DFT results

silicon, Mn_Si defect, charge +1, spin 1, about Td symmetry, nucleus: Si with 4 Si at 2.36 Å, 7.69 Å from the atom with the most spin, mean of 12 alike by HSE (remark: may be spin-contaminated; the isotropic part lacks core polarization) -> principal ²⁹Si hyperfine value (smallest in size) 0.40 MHz, principal ²⁹Si hyperfine value (middle in size) 0.48 MHz, principal ²⁹Si hyperfine value (largest in size) 2.80 MHz